ωB97M-V//ωB97X-D3(BJ) run on electron-attachment-induced cleavage of vapor-phase MoF₅(NiPr₂) into neutral MoF₄(NiPr₂) and the atomic fluorine anion (remark: not checked against measurements) finished: 0 K thermochemical threshold energy = -0.17 eV
CCSD(T)//ωB97X-D3(BJ) run on the gas-phase dissociative electron attachment e⁻ + BCl2(OPh) → BCl(OPh) + Cl⁻ (remark: not checked against measurements) finished: 0 K thermochemical threshold energy = 1.61 eV
CCSD(T)//ωB97X-D3(BJ) run on gas-phase dissociative electron attachment e⁻ + SbH2(OSiMe3) → SbH2 + OSiMe3⁻ (remark: not checked against measurements) finished: 0 K thermochemical threshold energy = 0.47 eV
r2SCAN-D4//ωB97X-D3(BJ) run on the gas-phase dissociative ionization e⁻ + Co(MeCp)(chd) → Co(MeCp) + chd⁺ + 2 e⁻, chd: 1,3-cyclohexadiene (remark: not checked against measurements; the double hybrid and the other functionals disagree) finished: 0 K thermochemical threshold energy = 11.06 eV
CCSD(T)//ωB97X-D3(BJ) run on gas-phase dissociative ionization e⁻ + GaMe2(SMe) → GaMe2 + SMe⁺ (rearranged) + 2 e⁻ (remark: not checked against measurements) finished: 0 K thermochemical threshold energy = 11.53 eV
r2SCAN-D4//ωB97X-D3(BJ) run on gas-phase dissociative ionization e⁻ + Mg(SiMe3)2 → Mg(SiMe3) + SiMe3⁺ + 2 e⁻ (remark: not checked against measurements) finished: 0 K thermochemical threshold energy = 8.35 eV
r2SCAN-D4//ωB97X-D3(BJ) run on gas-phase reaction e + Cr(C₆H₆)(CO)₃ → C₆H₆⁺ + Cr(CO)₃ + 2e (remark: not checked against measurements; the double hybrid and the other functionals disagree; a ground state's spin is unsure) finished: 0 K thermochemical threshold energy = 12.15 eV
CCSD(T)//ωB97X-D3(BJ) run on gas-phase dissociative ionization e⁻ + GeCl2(NMe3) → GeCl(NMe3)⁺ + Cl + 2 e⁻ (remark: not checked against measurements) finished: 0 K thermochemical threshold energy = 10.12 eV
ωB97M-V//ωB97X-D3(BJ) run on gas-phase dissociative ionization e⁻ + SbMe2(OSiMe3) → SbMe2⁺ + OSiMe3 + 2 e⁻ (remark: not checked against measurements) finished: 0 K thermochemical threshold energy = 11.17 eV
CCSD(T)//ωB97X-D3(BJ) run on gas-phase dissociative ionization e⁻ + Sn(NHMe)(NEtMe) → Sn(NEtMe)⁺ + NHMe + 2 e⁻ (remark: not checked against measurements) finished: 0 K thermochemical threshold energy = 9.07 eV
r2SCAN-D4//ωB97X-D3(BJ) run on gas-phase dissociative ionization e⁻ + TeCl(NHtBu) → TeCl⁺ + NHtBu + 2 e⁻ (remark: not checked against measurements) finished: 0 K thermochemical threshold energy = 10.88 eV
PBE0-D3(BJ)//ωB97X-D3(BJ) run on gas-phase dissociative ionization e⁻ + InCl(NMe2)2 → InCl(NMe2) + NMe2⁺ (rearranged) + 2 e⁻ (remark: not checked against measurements) finished: 0 K thermochemical threshold energy = 7.88 eV
PBE0-D3(BJ)//ωB97X-D3(BJ) run on gas-phase ion-pair formation e⁻ + SeH(NMe2) → SeH⁻ + NMe2⁺ (rearranged) + e⁻ (remark: not checked against measurements) finished: 0 K thermochemical threshold energy = 5.75 eV
B2GP-PLYP-D3(BJ)//ωB97X-D3(BJ) run on the gas-phase ion-pair formation e⁻ + Zr(OMe)4(OMe2) → Zr(OMe)4⁻ + Me2O⁺ + e⁻ (remark: not checked against measurements) finished: 0 K thermochemical threshold energy = 10.92 eV
r2SCAN-D4//ωB97X-D3(BJ) run on pyridine⁺ + Pt(CO)₂ + 2 e⁻ channel of gas-phase electron-impact ionization of Pt(CO)₂(py), py: pyridine (remark: not checked against measurements) finished: 0 K thermochemical threshold energy = 9.60 eV
CCSD(T)//ωB97X-D3(BJ) run on gas-phase dissociative ionization e⁻ + SbMe2(OSiMe3) → SbMe(OSiMe3)⁺ + CH3 + 2 e⁻ (remark: not checked against measurements) finished: 0 K thermochemical threshold energy = 9.59 eV
PBE0-D3(BJ)//ωB97X-D3(BJ) run on gas-phase dissociative electron attachment e⁻ + CoCp(vtms) → Co(vtms) + Cp⁻, vtms: vinyltrimethylsilane (remark: not checked against measurements; a ground state's spin is unsure) finished: 0 K thermochemical threshold energy = 2.27 eV
PBE0-D3(BJ)//ωB97X-D3(BJ) run on gas-phase electron-impact cleavage of Mg(OH)(Me-amd) into Mg(OH)⁺ plus neutral dimethylacetamidinate with 2 e⁻ in the final state, Me-amd: N,N'-dimethylacetamidinato (remark: not checked against measurements) finished: 0 K thermochemical threshold energy = 11.67 eV
r2SCAN-D4//ωB97X-D3(BJ) run on the gas-phase dissociative ionization e⁻ + MnCp(CO)(NCMe) → MnCp(CO)⁺ + MeCN + 2 e⁻, NCMe: acetonitrile (remark: not checked against measurements; a ground state's spin is unsure) finished: 0 K thermochemical threshold energy = 7.46 eV
CCSD(T)//ωB97X-D3(BJ) run on the gas-phase dissociative electron attachment e⁻ + WF5(SH) → WF5 + SH⁻ (remark: not checked against measurements; some of this molecule's thresholds have a large triples correction) finished: 0 K thermochemical threshold energy = 0.08 eV
PBE0-D3(BJ)//ωB97X-D3(BJ) run on gas-phase dissociative electron attachment e⁻ + SbMe2(NHtBu) → SbMe2⁻ + NHtBu (remark: not checked against measurements) finished: 0 K thermochemical threshold energy = 1.67 eV
CCSD(T)//ωB97X-D3(BJ) run on gas-phase dissociative electron attachment e⁻ + Al(EtCp)Me → AlMe + EtCp⁻ (remark: not checked against measurements) finished: 0 K thermochemical threshold energy = 0.20 eV
CCSD(T)//ωB97X-D3(BJ) run on gas-phase dissociative electron attachment e⁻ + Si(SiMe3)F3 → Si(SiMe3)F2 + F⁻ (remark: not checked against measurements) finished: 0 K thermochemical threshold energy = 3.57 eV
r2SCAN-D4//ωB97X-D3(BJ) run on gas-phase dissociative ionization e⁻ + Al(NMe2)2 → Al(NMe2) + NMe2⁺ (rearranged) + 2 e⁻ (remark: not checked against measurements) finished: 0 K thermochemical threshold energy = 8.05 eV
CCSD(T)//ωB97X-D3(BJ) run on gas-phase ion-pair formation e⁻ + Mg(EtCp)(OH) → Mg(EtCp)⁺ + OH⁻ + e⁻ (remark: not checked against measurements) finished: 0 K thermochemical threshold energy = 9.36 eV
r2SCAN-D4//ωB97X-D3(BJ) run on gas-phase dissociative electron attachment e⁻ + ScCl2(NMe2) → ScCl2⁻ + NMe2 (remark: not checked against measurements) finished: 0 K thermochemical threshold energy = 2.38 eV
r2SCAN-D4//ωB97X-D3(BJ) run on gas-phase dissociative ionization e⁻ + WCl5(OtBu) → WCl4(OtBu) + Cl⁺ + 2 e⁻ (remark: not checked against measurements) finished: 0 K thermochemical threshold energy = 15.67 eV
ωB97M-V//ωB97X-D3(BJ) run on gas-phase dissociative electron attachment e⁻ + GaCp3 → GaCp2⁻ (rearranged) + Cp (remark: not checked against measurements) finished: 0 K thermochemical threshold energy = -0.26 eV
CCSD(T)//ωB97X-D3(BJ) run on gas-phase ion-pair formation e⁻ + AlMe2(CH2tBu) → AlMe(CH2tBu)⁺ + CH3⁻ + e⁻ (remark: not checked against measurements) finished: 0 K thermochemical threshold energy = 9.26 eV
CCSD(T)//ωB97X-D3(BJ) run on gas-phase dissociative electron attachment e⁻ + Mg(NH2)(NEt2) → Mg(NH2)⁻ + NEt2 (remark: not checked against measurements) finished: 0 K thermochemical threshold energy = 2.05 eV
PBE0-D3(BJ)//ωB97X-D3(BJ) run on the gas-phase dissociative ionization e⁻ + ScH(tBu)2 → Sc(tBu)2⁺ (rearranged) + H + 2 e⁻ (remark: not checked against measurements) finished: 0 K thermochemical threshold energy = 7.87 eV
B2GP-PLYP-D3(BJ)//ωB97X-D3(BJ) run on gas-phase ion-pair formation e⁻ + MoCl5(OSiMe3) → MoCl5⁻ + OSiMe3⁺ (rearranged) + e⁻ (remark: not checked against measurements) finished: 0 K thermochemical threshold energy = 4.95 eV